{"formula": "oxidative addition reaction Pt(CH3)2(CO)2 + CH3CH2I → Pt(C2H5)(CH3)2I(CO)2 in the gas phase", "xc": "ωB97X-D3(BJ)", "net atomic charge of Pt in the product from Hirshfeld population analysis [e]": 0.44}
{"formula": "4H-SiC", "sg": "P63mc", "case": "C on Si's site next to Mg on Si's site, on the quasi-cubic site of Si and the quasi-cubic site of Si, net spin 1 μB at charge -1 and 0 μB at charge -2", "xc": "HISS + one-dimensional multiphonon theory with HSE06 coupling", "remark": "other routes probably dominate; such values missed their lab check badly, and real capture can be far faster", "σ_n (direct multiphonon, 300 K, q = -1) [cm²]": 2.2e-22}
{"formula": "bare amorphous Al2O3 substrate", "case": "surface O atom (bonded to 2 Al, and to B of the adsorbate; 0.3 Å below the adsorbate-free surface's top heavy atom) beside intact adsorbed BCl3, coverage 0.90 per nm²", "xc": "PBEsol ΔSCF on r2SCAN+rVV10 geometries", "remark": "its lab check passed, but had no case like this; one small patch, and a learned potential made the glass; at best metastable, as a reacted form is lower; a bond of the surface opens", "E_B(O 1s) (adsorbate-free surface E_vac = 0, calibrated to one experimental line) [eV]": 538.14, "XPS chemical shift of O 1s from the substrate component [eV]": 1.25}
{"formula": "reaction AlH(acac)* → Al(acac)* + H* on Al-terminated Ni2Al3(10-11)", "case": "acac: acetylacetonate", "xc": "rev-vdW-DF2", "remark": "this method puts whole depositions too far uphill", "Δ_rE for separately adsorbed species [eV]": 0.29}
{"formula": "a regular Si-Si bond with added NH near the interface of Si4O5N2 on Si(001)", "case": "0.1 Å into the amorphous Si4O5N2 from interface 2", "xc": "r2SCAN", "remark": "one site in one model; one charge is only metastable; a lower structure may be missing; the passivant doesn't stay bonded at the defect; the defect moves or rebonds away from this site; the same calculation in HSE06 missed its lab check", "Fermi energy relative to the Si VBM at which charge states +2 and 0 are equally stable [eV]": -0.75, "Fermi energy relative to the Si VBM at which charge states +1 and 0 are equally stable [eV]": -1.44}
{"formula": "an O vacancy with added 2 H near the interface of orthorhombic HfO2(100) on amorphous SiO2", "case": "0.3 Å into the orthorhombic HfO2 from interface 1", "xc": "HISS", "remark": "one site in one model; the same calculation in HSE06 missed its lab check", "ε(+2/0) above the valence band of orthorhombic-phase HfO2 [eV]": 4.46}
{"formula": "β-Ga2O3", "sg": "C2/m", "case": "Re on Ga's site, on the Ga site with 4 O neighbours at a mean 1.84 Å, net spin 0 μB at charge +4 and 1 μB at charge +3, in a metastable form at charge +3", "xc": "HSE06", "remark": "the host also self-traps holes; such energies were too low in their lab check", "vertical absorption energy for exciting a valence band electron to the defect at charge +4 [eV]": 2.66}
{"formula": "polar orthorhombic Hf0.5Zr0.5O2 (space group Pca2_1) with 6.25% of the cations replaced by Al and 3.12% of the anions replaced by H", "case": "stress-free, one quasi-random Hf15Zr15Al2O62H2 cell", "xc": "r2SCAN+rVV10", "remark": "not checked against measurements", "mean optical dielectric constant": 4.83}
{"formula": "elementary step CH3Cl* + * → CH3* + Cl* on Cu(111)", "xc": "rev-vdW-DF2", "remark": "this method missed its lab check", "activation energy (E_a) relative to the adsorbed reactant state [eV]": 0.80, "transition-state level on the energy profile, with the gas-phase reactant as zero [eV]": 0.48}
{"formula": "Mo", "sg": "Im-3m", "case": "iridium impurity atoms dissolved", "xc": "PBEsol on r2SCAN geometries", "remark": "the same calculation in r2SCAN missed its lab check on differences between solutes", "Q_vac (equilibrium, from the most stable site) [eV]": 3.59}
{"formula": "ZrN", "sg": "Fm-3m", "case": "Ir diffusion via vacancies, on N's site, paired with a vacancy of N", "xc": "PBEsol on r2SCAN geometries", "remark": "not checked against measurements", "vacancy–solute binding energy, positive for attraction [eV]": 0.03}
{"formula": "diamond(111), with one H on each top C atom, after adsorbing 4.6 H per nm²", "case": "reaction 1/2 H2(g) → H(surface), 0.88 nm² cell", "xc": "rev-vdW-DF2//r2SCAN+rVV10", "remark": "r2SCAN+rVV10 missed its lab check on metals; a rebuilt layer, which a real surface needn't reach", "coverage-averaged reaction energy, 0 → this coverage [eV]": 0.84, "mean energy change of the reaction on going from 2.3 nm⁻² to this coverage [eV]": 0.57}
{"formula": "reaction Ru(Me-amd)2(CO)2* → Ru(Me-amd)(CO)2* + Me-amd* on Ru(10-15) precovered with 23.6 B per nm²", "case": "1.69 nm² cell, Me-amd: N,N'-dimethylacetamidinate", "xc": "rev-vdW-DF2", "remark": "this method missed its lab check on clean surfaces' barriers; the search may have missed a lower arrangement of the layer; the barrier may be too low, as DFT didn't follow the whole path; it binds differently on the clean surface; the clean surface's cell may differ in width", "difference in gas-referenced transition-state energy between the covered and clean surfaces (covered − clean) [eV]": 3.36}
{"formula": "SiBrI3* dissociation to SiBrI2* and I* on Mo/Si-terminated t-MoSi2(110)", "xc": "harmonic transition-state theory on RPBE//rev-vdW-DF2", "remark": "the barrier may be too low, as DFT didn't follow the whole path", "log₁₀ of the forward rate constant k_f (s⁻¹) at 200 °C": 9.4, "log₁₀ of the forward rate constant k_f (s⁻¹) at 300 °C": 9.9, "log₁₀ of the forward rate constant k_f (s⁻¹) at 400 °C": 10.3, "log10 k_b (s⁻¹ per site, unit coverages) at 300 °C": 2.2, "log10 of the probability of reaction per surface impingement from the gas at 300 °C": 0.0}
{"formula": "amorphous In-Zn oxide (In:Zn = 1:3)", "case": "O atom (neighbours Zn at 1.95 Å (which has 4 O), Zn at 2.05 Å (5 O), In at 2.14 Å (4 O), In at 2.27 Å (6 O); 1.93 Å from the defect) at an O vacancy (charge +2; the missing O was bonded to 1 In and 3 Zn; nearest metals Zn at 2.3 Å, In at 2.3 Å, Zn at 2.6 Å, Zn at 2.7 Å and Zn at 2.7 Å), 1 eV broadening, energy scale calibrated to ZnO's measured peak", "xc": "r2SCAN with half a core hole", "remark": "not checked against measurements; a learned potential made the glass", "O K-edge XANES peak height (absolute cross section, peak 1 of 3) [Mb]": 1.12, "O K-edge XAS intensity at the top of peak 2 of 3 (as a cross section) [Mb]": 0.65, "O K-edge XANES intensity at the top of peak 3 of 3 (as a cross section) [Mb]": 0.52}
{"formula": "Si diffusion along the Σ5 (001) twist grain boundary in fcc Al", "xc": "RPBE", "remark": "the same calculation in r2SCAN missed its lab check", "energy barrier for migration along [310] of the pair formed by Si on an Al site and an Al vacancy [eV]": 0.38, "energy barrier for migration along [-130] of the pair formed by Si on an Al site and an Al vacancy [eV]": 0.29, "Si interstitial(cy) migration barrier along [310] [eV]": 0.42, "Si interstitial(cy) migration barrier along [-130] [eV]": 0.43}
{"formula": "second reaction intermediate (IM2) in the aqueous-phase Al–As scission of the AlAs model cluster Al(OH)2(H2O)-AsH2 by H3PO4", "case": "3 further explicit waters, etchant at 1 mol/L, a path on which the metal first binds the new group; at this point: with the bond whole and a new group other than water on the metal", "xc": "ωB97M-V/SMD//B3LYP-D4", "Wiberg bond index of the Al–As bond to the leaving group": 0.72, "q_IAO(central Al) [e]": 1.25, "partial charge on the leaving arsenic from intrinsic atomic orbital analysis [e]": -0.36}
{"formula": "β-Si3N4(0001) with 6.0 NH2 and 6.0 NH per nm²", "case": "band of the scissor of NH2 bonded to Hf (2 modes per cell) at the reacting site after the step N-Hf(NH2)(NEtMe)2* + NH3 → N-Hf(NH2)2(NEtMe)* + HNEtMe (earlier: Hf(NEtMe)4 binds at N-H and loses NEtMe as HNEtMe, then NH3 replaces the grafted group's NEtMe with NH2, releasing HNEtMe), 1.5 nm² cell", "xc": "PBEsol", "remark": "not checked against measurements; the product may have lower forms", "out-of-plane IR intensity per cell [km/mol]": 26}
{"formula": "BaTiO3 (perovskite, 8 f.u. cell, 2 Nd in place of Ba, 2 Al in place of Ti)", "case": "one quasi-random cell, stress-free, space group Cm, pseudocubic axes a ≤ b ≤ c", "xc": "PBEsol", "remark": "the same calculation in PBEsol on the r2SCAN+rVV10 structure missed its lab check", "clamped-ion permittivity ε_∞,a": 5.97, "relative permittivity at optical frequencies for E ∥ b": 5.81, "high-frequency relative permittivity parallel to the c axis": 5.81}
{"formula": "Si(100)-(2×1), with one OH and one H on each dimer, and every OH on the same side of the row", "case": "C atom (in C4H8O; bonded to 2 H and 2 C; one of 2 alike) of reacted butanal (inserted into a surface Si-Si bond), coverage 0.85 per nm²", "xc": "HSE06 ΔSCF on r2SCAN+rVV10 geometries", "remark": "not checked against measurements; the surface is metastable, as it has a lower form; other products may be lower", "core-level C 1s binding-energy shift (relative to C bonded to 2 H and 2 C in gaseous butanal, a mean over 2 such atoms) [eV]": -1.55}
{"formula": "a-SiO2 (4.1 Si-CH3/nm²)", "case": "C atom (in C11H20O2; bonded to 4 C; one of 2 alike) of reacted 2,2,6,6-tetramethyl-3,5-heptanedione (enol) (turned into C12H23O2 (with CH3 from the slab, on Si)), coverage 0.34 per nm²", "xc": "HSE06 ΔSCF on r2SCAN+rVV10 geometries", "remark": "not checked against measurements; one small patch, and a learned potential made the glass; other products may be lower", "core-level C 1s binding-energy shift (relative to C bonded to 4 C in gaseous Hthd, a mean over 2 such atoms) [eV]": -1.15}
{"formula": "Si2N2O", "sg": "Cmc21", "case": "Cr_{Si}, charge 0, spin 1, about C1 symmetry, nucleus: Cr with 1 O at 1.73 Å and 3 N at 1.82 to 1.84 Å, part of the defect and with the most spin", "xc": "PBEsol on HSE06 geometries", "N↑ − N↓ in the atom's Voronoi cell [electrons]": 1.781}
{"formula": "amorphous multicomponent oxide with In, Ga and Zn cations in a mole ratio of 1:4:1", "case": "Ga atom (bonded to 6 O; to 5 O without the defect; 2.50 Å from the defect) at interstitial H (charge -1; as a hydroxyl; nearest metals In at 2.4 Å, Ga at 2.5 Å, Ga at 2.7 Å, In at 2.8 Å and In at 2.8 Å)", "xc": "LAK on r2SCAN geometries", "remark": "such values missed their lab check; a learned potential made the glass; metals trap two of the electrons, and in HSE06 such forms are almost never as stable as charge +1; includes a lasting rearrangement of the glass", "⁷¹Ga NMR quadrupolar coupling parameter C_Q [MHz]": 12.2}
{"formula": "hydroxylated monoclinic ZrO2(-111), with 4.5 bridging OH per nm²", "case": "N atom (bonded to 2 N, and to Zr of the surface) of intact adsorbed benzotriazole, coverage 0.75 per nm²", "xc": "HSE06 ΔSCF on r2SCAN+rVV10 geometries", "remark": "its lab check passed, but had no case like this; at best metastable, as a reacted form is lower; a bond of the surface opens", "E_B(N 1s) (adsorbate-free surface E_vac = 0, calibrated to one experimental line) [eV]": 405.75}
{"formula": "Si0.5Ge0.5(100) 2×1 with a single F bonded to each dimer atom", "case": "etch step F2(g) → F (on a further Si and a further Ge) + F (on the site's own Ge), with the surface's Si-Ge parted (the first reaction of F2 near the Ge-Ge back bond of (*Ge)GeF3; once the site has reacted with 2 F2), 1.22 nm² cell", "xc": "HSE06-D3(BJ)//r2SCAN+rVV10", "remark": "not checked against measurements; one random arrangement of the alloy", "E_ads of the reactant prior to reaction (more negative = stronger binding) [eV]": -0.04, "energy of the product relative to the separated reactants [eV]": -5.77}
{"formula": "amorphous ternary oxide containing indium and gallium in a mole ratio of 1 to 5", "case": "O atom (neighbours Ga at 1.86 Å (which has 4 O), Ga at 1.93 Å (5 O), In at 2.06 Å (5 O); 3.76 Å from the defect) at an O vacancy (charge 0; the missing O was bonded to 3 Ga; nearest metals Ga at 1.5 Å, Ga at 1.6 Å, Ga at 2.3 Å, In at 3.5 Å and Ga at 3.7 Å)", "xc": "r2SCAN ΔSCF", "remark": "not checked against measurements; a learned potential made the glass", "oxygen 1s core-level binding energy minus its mean value in the film without defects [eV]": -0.27}
{"formula": "a-SnO2", "case": "one triplet O2 molecule, at one cell's bottleneck, in a ring of 5 Sn and 5 O atoms, centred 1.66 Å from the nearest atom of the undisturbed glass, closest contact O to O 2.20 Å", "xc": "rev-vdW-DF2 on r2SCAN+rVV10 geometries", "remark": "not checked against measurements; a learned potential made the glass; bonds of the glass change; the search can miss sites where the gas takes an electron or reacts; one of the path's saddles is unconfirmed, so the barrier may be too low", "permeation barrier (highest point on the lowest-barrier path through the glass, relative to the free gas) [eV]": 3.74, "activation energy for diffusion, from the most stable site to the top of the easiest path through the glass [eV]": 3.73}
{"formula": "wurtzite AlN", "sg": "P63mc", "case": "Sc on Al's site next to Ti on Al's site, charge +1", "xc": "r2SCAN", "N Bader charge (one atom, 1.2 Å from the defect center) [e]": -1.98, "N Bader charge (one atom, 2.0 Å from the defect center) [e]": -2.15, "N Bader charge averaged over 2 atoms located 2.6 Å from the center of the defect [e]": -2.24, "Al Bader charge averaged over 2 atoms located 2.7 Å from the center of the defect [e]": 2.40, "Al Bader charge (one atom, 2.8 Å from the defect center) [e]": 2.40, "N Bader charge averaged over 2 atoms located 3.0 Å from the center of the defect [e]": -2.12}
{"formula": "initially bare GaN(10-10), after adsorbing 2.0 H per nm²", "case": "0.99 nm² cell", "xc": "HSE06//r2SCAN+rVV10", "ΔE_vac vs. the unmodified surface (referenced to the potential deep in the slab) [eV]": -0.01}
{"formula": "surface reaction SiH3CH3* → SiH2CH3* + H* over NiSi(111) (Ni/Si termination) at an iPr-dad coverage of 0.6 per nm²", "case": "1.54 nm² cell, iPr-dad: 1,4-diisopropyl-1,4-diazabutadiene", "xc": "harmonic transition-state theory on r2SCAN+rVV10//rev-vdW-DF2", "remark": "the same calculation in rev-vdW-DF2 missed its lab check on clean surfaces' barriers; the saddle is mainly another motion than the bond's breaking", "log10 k_b (s⁻¹ per site, unit coverages) at 300 °C": -1.4, "log10 of the reactive sticking coefficient at 300 °C, neglecting site blocking by the layer": -1.5}
{"formula": "a-ZnSnO3", "case": "reaction Zn-O + NH3 → Zn-NH2 + H-O of one molecule with one Zn-O bond, at one 2.1 Å bond picked as typical, with the attacked Zn bonded to 6 O, and the leaving O to 3 Zn and 1 Sn at angles of 89°, 107° and 148° to the bond", "xc": "r2SCAN on r2SCAN+rVV10 geometries", "remark": "barely checked against measurements; a learned potential made the glass; other bonds change too; probably about 0.2 eV too low, to judge by coupled cluster on molecules; the search is unsure in glasses with a metal; the energy may include a settling of the glass", "transition-state energy relative to the gas-phase molecule and pristine glass [eV]": 1.96}
{"formula": "bixbyite In2O3", "sg": "Ia-3", "case": "Si_{In}-O_{i} pair, charge +2, C1 symmetry, local vibrational mode: the highest of 5, mainly a stretch of O-O", "xc": "r2SCAN", "fractional contribution of the defect's oxygen atom to the kinetic energy of the mode": 0.52, "mode kinetic energy fraction on O at 1.37 Å from the defect's O": 0.45, "angle of the mode eigenvector to a ⟨111⟩ axis at the defect's oxygen atom [°]": 17}